crystal; symmetry; case; theory; remark; result
Ag₃TaSe₂Te₂; Cmm2; neutral tantalum self-interstitial, 32-atom cell; HSE; -; "calculated gap between the highest occupied and lowest unoccupied levels 0.465 eV; total magnetization of the cell 3 Bohr magnetons; largest on-site spin moment 1.105 Bohr magnetons"
MgV₂HfO₆; R3; -; HSE; -; "calculated gap between the highest occupied and lowest unoccupied levels 2.313 eV; largest on-site spin moment 1.667 Bohr magnetons"
Cd₆SSeTe₄; P3m1; antimony atom occupying a tellurium lattice site (site 3 of 4), 1 in 12; DFT-LDA; doubtful: the moment doesn't fit the electron count, so bands are partly filled on this k-mesh; calculated gap between the highest occupied and lowest unoccupied levels 0.000 eV
Li₂MgRuO₄; P2/m; neutral lithium self-interstitial, 32-atom cell; HSE; -; "calculated gap between the highest occupied and lowest unoccupied levels 1.664 eV; total magnetization of the cell 7 Bohr magnetons; largest on-site spin moment 1.304 Bohr magnetons"
Cu3NbS2Te2; Cmm2; Cl substituting for Te, 1 in 8; DD-RSH-CAM; -; "calculated gap between the highest occupied and lowest unoccupied levels 1.236 eV; total magnetization of the cell 1 Bohr magnetons; largest on-site spin moment 0.631 Bohr magnetons"
Pb₅SnS₅Te; P3m1; neutral antisite tin on the lead sublattice (site 5 of 5), 36-atom cell; r²SCAN+rVV10+SOC; -; calculated gap between the highest occupied and lowest unoccupied levels 0.017 eV
Cd₂HgSeTe₂; P3m1; zinc atom occupying a mercury lattice site (next to 4 Te), 25% Zn; r²SCAN+SOC; -; calculated gap between the highest occupied and lowest unoccupied levels 0.000 eV
BiSb5S2Te7; P1; Ge substituting for Sb (site 2 of 5), 1 in 10; optB88-vdW; -; calculated gap between the highest occupied and lowest unoccupied levels 0.000 eV
WCl4; C2/m; -; HSE; -; calculated gap between the highest occupied and lowest unoccupied levels 1.097 eV
beta-HgS; F-43m; Re substituting for Hg, 1 in 16; rSCAN; -; calculated gap between the highest occupied and lowest unoccupied levels 0.000 eV
Ag2CO3; P21/m; Lu substituting for Ag, 25% Lu; r²SCAN+D3(BJ); -; calculated gap between the highest occupied and lowest unoccupied levels 0.000 eV
Ga₇P₃As₃Sb; R3m; aluminum atom occupying a gallium lattice site (site 5 of 7), 1 in 21; BEEF-vdW; -; calculated gap between the highest occupied and lowest unoccupied levels 0.000 eV
Sn₃Ge₅Si₄; Cm; neutral silicon monovacancy (next to 3 Ge and 1 Si), 36-atom cell; DFT-LDA; -; calculated gap between the highest occupied and lowest unoccupied levels 0.000 eV
Si₇Ge₂Sn₅; P1; neutral antisite silicon on the tin sublattice (site 3 of 5), 42-atom cell; vdW-DF-C09; -; calculated gap between the highest occupied and lowest unoccupied levels 0.000 eV
In₂Sb₂S₃Te₃; R3m; bromine atom occupying a sulfur lattice site (site 3 of 3), 1 in 12; DFT-LDA; -; calculated gap between the highest occupied and lowest unoccupied levels 0.000 eV
Y₂Ru₃Ge₅; C2/c; indium atom occupying a germanium lattice site (4-fold site), 1 in 20; GGA-PBEsol; -; calculated gap between the highest occupied and lowest unoccupied levels 0.000 eV
Zn₂SiO₄ phase II; -; chromium atom occupying a silicon lattice site, 1 in 4; GGA-PBEsol; -; calculated gap between the highest occupied and lowest unoccupied levels 0.619 eV
Y₃Sc₄N₇; Imm2; silicon atom occupying a nitrogen lattice site (site 3 of 7), 1 in 14; HSE; -; calculated gap between the highest occupied and lowest unoccupied levels 0.000 eV
In₄GaAs₃Sb₂; Cm; neutral arsenic self-interstitial, 30-atom cell; HSE; -; calculated gap between the highest occupied and lowest unoccupied levels 0.000 eV
HfS₃; P2₁/m; ruthenium atom occupying a sulfur lattice site (site 2 of 3), 16.7% Ru; DD-RSH-CAM; doubtful: the moment doesn't fit the electron count, so bands are partly filled on this k-mesh; "calculated gap between the highest occupied and lowest unoccupied levels 0.000 eV; total magnetization of the cell 0.833 Bohr magnetons; largest on-site spin moment 0.689 Bohr magnetons"
HgZn3STe3; P3m1; neutral Zn-on-Te antisite (next to 4 Zn), 32-atom cell; HSE; -; calculated gap between the highest occupied and lowest unoccupied levels 0.000 eV
NpB₆; P4/mmm; neutral neptunium monovacancy, 28-atom cell; GGA-PBEsol; doubtful: the moment doesn't fit the electron count, so bands are partly filled on this k-mesh; calculated gap between the highest occupied and lowest unoccupied levels 0.000 eV
Cd₇S₆Se; R3m; neutral hydrogen in an interstitial position, 42-atom cell; HSE; -; calculated gap between the highest occupied and lowest unoccupied levels 0.000 eV
In₆NPAs₄; C2; -; HSE; -; calculated gap between the highest occupied and lowest unoccupied levels 0.132 eV
Tl2PdCl3Br; Amm2; Zn substituting for Tl, 1 in 8; HSE; -; calculated gap between the highest occupied and lowest unoccupied levels 0.000 eV
Sc₅Al₃N₈; P4mm; neutral aluminum monovacancy (site 2 of 2), 32-atom cell; GGA-PBEsol; -; calculated gap between the highest occupied and lowest unoccupied levels 0.000 eV
scheelite-type BaMoO₄; -; lithium atom occupying a molybdenum lattice site, 1 in 8; HSE; -; "calculated gap between the highest occupied and lowest unoccupied levels 0.000 eV; total magnetization of the cell 5 Bohr magnetons; largest on-site spin moment 1.068 Bohr magnetons"
Ge₃Si₂; I4₁/amd; neutral germanium monovacancy (next to 4 Ge), 30-atom cell; rSCAN; -; calculated gap between the highest occupied and lowest unoccupied levels 0.000 eV
ZrPdSi; Pnma; Cu substituting for Pd, 12.5% Cu; HSE; -; calculated gap between the highest occupied and lowest unoccupied levels 0.000 eV
ScSb₃Se₆; P1; neutral antisite selenium on the antimony sublattice (site 2 of 3), 30-atom cell; DFT-LDA; -; calculated gap between the highest occupied and lowest unoccupied levels 0.000 eV
In₂GaN₃; C222₁; -; DFT-LDA; -; calculated gap between the highest occupied and lowest unoccupied levels 0.128 eV
AgIn₃P₂Te₂; P4̄m2; lead atom occupying an indium lattice site (next to 2 P and 2 Te), 1 in 12; r²SCAN; -; calculated gap between the highest occupied and lowest unoccupied levels 0.000 eV